1. amorphous indium gallium zinc oxide with an atomic ratio of In:Ga:Zn = 1:4:1, Ga atom (bonded to 4 O; 3.76 Å from the defect) at interstitial H (charge +1; as a hydroxyl; nearest metals Zn at 2.5 Å, Ga at 2.6 Å, In at 2.6 Å, Ga at 2.8 Å and Ga at 2.8 Å): HSE06 on r2SCAN geometries (remark: such values missed their lab check; a learned potential made the glass; includes a lasting rearrangement of the glass) C_Q(⁷¹Ga) 24.3 MHz
2. bare InP (110) substrate, F atom (bonded to C; one of 6 alike) of intact adsorbed hexafluoroacetylacetone (enol), adsorbate coverage of 0.68 per nm²: r2SCAN ΔSCF on r2SCAN+rVV10 geometries (remark: its lab check passed, but had no case like this) BE(F 1s) relative to E_vac of the surface prior to adsorption (single-line experimental calibration) 692.62 eV
3. Ga-Zn-O in the amorphous phase (Ga:Zn at. ratio 1:2), O atom (bonded to 1 Ga and 3 Zn at 1.82 to 2.11 Å), pristine structure from quench run 3: r²SCAN (remark: such values missed their lab check; a learned potential made the glass) C_Q(¹⁷O) -2.13 MHz, ηQ 0.47
4. AlN, Pt substitutional on Al, charge -1, spin 1, about Cs symmetry, nucleus: N with 4 Al at 1.90 to 1.91 Å, 3.05 Å from the atom with the most spin: r2SCAN on HSE06 geometries (remark: the sign means little, as η is near 1) e²Qq/h (¹⁴N) -0.12 MHz
5. aqueous cleavage of the Si-O bond in SiF₃-OH by H2O with help from H₃PO₄, 3 additional explicit waters, etchant concentration 1 mol/L, associative mechanism, alternative to the lowest-energy path located: LC-ωPBE-D3(BJ)/SMD//B3LYP-D4 (remark: this method missed its lab check; a structure keeps a stray imaginary mode) ΔG‡ at 25 °C (maximum rise in G from the reactants or any prior minimum) 44.8 kJ/mol
6. bare tetragonal SrTiO3(001), SrO-ended, ordered monolayer of the alcohol C4H10O (R-OH → RO* + H*, R = butyl, H* on a surface anion), molecular coverage 4.95 nm⁻², 3 per periodic cell: optB88-vdW on rev-vdW-DF2 geometries (remark: this kind of calculation missed its lab check; such changes were mostly too negative) coating-induced vacuum level shift without band bending 1.86 eV
7. an O vacancy with added 2 H near the interface of SiO2 on the polar faces of 4H-SiC, 3.1 Å into the amorphous SiO2 from interface 1, the Si face, (0001), of 4H-SiC against SiO2: HSE (remark: one site in one model; its depth differs with its charge; not checked against measurements) Eb relative to 2 free H atoms (positive if bound), at fixed charge q = 0 5.90 eV, binding energy (positive if bound) relative to 2 free H atoms (Fermi level at mid-gap of 4H-SiC) 5.90 eV, binding energy (positive if bound) relative to 2 free H atoms (Fermi level at the CBM of 4H-SiC) 5.90 eV
8. diamond(100)-(2×1), with one H on each dimer atom, after replacing 11.9 H per nm² by F, reaction H(surface) + 1/2 F2(g) → F(surface) + 1/2 H2(g), surface area of 1.01 nm² per cell: rev-vdW-DF2//r2SCAN+rVV10 (remark: r2SCAN+rVV10 missed its lab check on metals) average reaction energy from zero to this coverage -1.82 eV
9. Al3Sc (space group Pm-3m), randomly placed Mo atoms on Sc sites, 12.0 per 100 lattice sites, or 48% of the Sc sites: GGA-PBEsol RMS atomic displacement from lattice sites 0.13 Å, maximum principal strain of any cell against the equal-volume ideal crystal, uncertainty up to 2 percentage points 0.8 %
10. (111)-oriented CoSi₂ with a bare surface ending in the atomic planes Si, Co, Si, surface Co atom (bonded to 7 Si, and to Ga of the adsorbate; 0.6 Å below the adsorbate-free surface's top heavy atom) beside reacted GaCl3 (split into Cl2Ga (on Co and Si) and Cl (on Co and Si)), adsorbate coverage of 0.91 per nm²: RPBE ΔSCF on r2SCAN+rVV10 geometries (remark: its lab check passed, but had no case like this; its calibration, in a metal, may not carry over; other products may be lower) EB(Co 2p3/2) (EF = 0, calibrated to one experimental line) 778.55 eV
11. clean alpha-Al₂O₃ (1-102), etch step *Al + *OH + HCl(g) → *Al-Cl + H2O(g) (HCl turning OH into H2O; once the site has reacted with 1 HCl), simulation cell of 1.22 nm²: r2SCAN+rVV10 (remark: not checked against measurements; a higher saddle may lie on the way; the saddle covers only a later part of the step) barrier height ΔE‡ above the adsorbed pre-reaction complex 0.71 eV, barrier height relative to the separated reactants 0.09 eV
12. Re(0001) with 3.8×10¹⁴ cm⁻² O adsorbed on the terrace, etch step *ReO2 + *O → ReO3(g) (the Re is an adatom, and takes O from the terrace), surface area of 1.05 nm² per cell: RPBE//r2SCAN+rVV10 (remark: not checked against measurements; a higher saddle may lie on the way; the open-shell product is less sure) maximum energy climb along the path through desorption, from any state to a later one 3.52 eV